r2SCAN+SOC gives Sb3 Sc4 Te1 (Cmmm) a DOS within ~0.4 eV of E$_{F}$ of 0.345 states/eV per atom.

LDA predicts that D019 WCo$_{3}$ (P6$_{3}$/mmc) has a DOS within ~0.4 eV of E$_{F}$ of 0.903 states/eV per atom, a spin polarization near the Fermi level of -4.32 % and a max. atomic spin moment m$_{s}$ of 0.273 μ_B.

r²SCAN gives Co1 Ni5 V2 (I4/mmm) (remark: doubtful) a DOS within ~0.4 eV of E$_{F}$ of 0.830 states/eV per atom, a spin polarization near the Fermi level of 69.24 %, a max. atomic spin moment m$_{s}$ of 1.181 μ_B and a mixing enthalpy with respect to Pm$\bar{3}$m VCo$_{3}$ and Pm$\bar{3}$m VNi$_{3}$ of -17.33 meV atom⁻¹.

optB88-vdW predicts that tetragonal perovskite SrNbO$_{3}$ (I4/mcm) has a DOS within ~0.4 eV of E$_{F}$ of 0.254 states/eV per atom.

PBEsol predicts that a neutral H interstitial in Co6 Si4 Zr1 (P$\bar{6}$m2) (33-atom cell) has a DOS within ~0.4 eV of E$_{F}$ of 0.634 states/eV per atom.

PBEsol predicts that Ca2BN (C2/m) has a DOS within ~0.4 eV of E$_{F}$ of 0.344 states/eV per atom.

v2-sregTM gives Ag2 Co1 Cu1 (Pmm2) a DOS within ~0.4 eV of E$_{F}$ of 0.540 states/eV per atom, a spin polarization near the Fermi level of -44.02 % and a max. atomic spin moment m$_{s}$ of 1.901 μ_B.

HISS gives a neutral missing Cu atom in Au1 Cu4 Hf1 (F$\bar{4}$3m) (24-atom cell) a DOS within ~0.4 eV of E$_{F}$ of 0.298 states/eV per atom.

r²SCAN predicts that a neutral missing Cu atom (next to 8 Cu and 4 Pd) in Cu6 Pd1 Rh1 (P4/mmm) (32-atom cell) has a DOS within ~0.4 eV of E$_{F}$ of 0.648 states/eV per atom.

PBEsol predicts that a neutral missing Ge atom (site 3 of 5) in C1 Ge7 Si8 (Pmm2) (32-atom cell) has a DOS within ~0.4 eV of E$_{F}$ of 0.212 states/eV per atom.

LDA gives Sn incorporated on the vanadium sublattice in 1T-VSe$_{2}$ (1 in 9) (remark: not the ground state; doubtful) a DOS within ~0.4 eV of E$_{F}$ of 0.686 states/eV per atom.

PBEsol predicts that a neutral missing Si atom in Cu6 Mg1 Si2 (P4/mmm) (36-atom cell) has a DOS within ~0.4 eV of E$_{F}$ of 0.303 states/eV per atom.

r²SCAN predicts that Pb incorporated on the As sublattice (site 2 of 3) in As4 Cu3 Pt1 Sr2 (P$\bar{4}$m2) (25% Pb) has a DOS within ~0.4 eV of E$_{F}$ of 0.333 states/eV per atom.

LDA+SOC gives C1 Si2 (I4$_{1}$/amd) a DOS within ~0.4 eV of E$_{F}$ of 0.241 states/eV per atom.

r2SCAN+SOC predicts that P incorporated on the C sublattice (site 2 of 4) in C7 Nb4 Ta3 (R$\bar{3}$m) (4.76% P) has a DOS within ~0.4 eV of E$_{F}$ of 0.333 states/eV per atom.

PBEsol gives Hf incorporated on the Ta sublattice (next to 8 Ta) in Mo1 Ta7 (Cmmm) (14.3% Hf) a DOS within ~0.4 eV of E$_{F}$ of 1.220 states/eV per atom.

r²SCAN predicts that a neutral missing vanadium atom in C1 Mo1 V1 (P3m1) (27-atom cell) has a DOS within ~0.4 eV of E$_{F}$ of 0.548 states/eV per atom.

r²SCAN predicts that Pt9 Ti2 Zr1 (P$\bar{3}$m1) has a DOS within ~0.4 eV of E$_{F}$ of 0.538 states/eV per atom and a mixing enthalpy with respect to Pm$\bar{3}$m TiPt$_{3}$ and Pm$\bar{3}$m ZrPt$_{3}$ of 9.452 meV atom⁻¹.

r2SCAN-L predicts that Cr1 Cu1 Ni14 (P4/mmm) has a DOS within ~0.4 eV of E$_{F}$ of 1.355 states/eV per atom, a spin polarization near the Fermi level of -40.43 % and a max. atomic spin moment m$_{s}$ of 2.210 μ_B.

r²SCAN gives a neutral missing Si atom (site 1 of 3) in C2 Ge3 Si3 (Pmm2) (32-atom cell) a DOS within ~0.4 eV of E$_{F}$ of 0.110 states/eV per atom.

SOGGA11 predicts that Hf incorporated on the Al sublattice in β-CoAl (1 in 16) has a DOS within ~0.4 eV of E$_{F}$ of 0.607 states/eV per atom.

optPBE-vdW gives Ru incorporated on the Co sublattice in PdCoO$_{2}$ delafossite (1 in 7) a DOS within ~0.4 eV of E$_{F}$ of 0.439 states/eV per atom, a spin polarization near the Fermi level of -11.54 %, a total spin moment per cell of 0.476 μ_B and a max. atomic spin moment m$_{s}$ of 0.549 μ_B.

rVV10 gives Al12 Mo1 (Im$\bar{3}$) a DOS within ~0.4 eV of E$_{F}$ of 0.355 states/eV per atom.

optB86b-vdW gives Al5 V4 (I4/mmm) a DOS within ~0.4 eV of E$_{F}$ of 0.736 states/eV per atom.